DFT results

gas-phase abstraction SiH(N(CH3)2)3 + OH → SiH(N(CH2)(CH3))(N(CH3)2)2 + H2O by r²SCAN-D4//ωB97X-D3(BJ) → enthalpy change from reactants to products at 298 K -116.4 kJ/mol
the gas-phase ligand exchange Hf(CH3O)4 + SiH3N(CH3)2 → Hf(N(CH3)2)(CH3O)3 + SiH3OCH3 by PW6B95-D3(BJ)//ωB97X-D3(BJ) (remark: not checked against measurements) → enthalpy change from reactants to products at 298 K 32.4 kJ/mol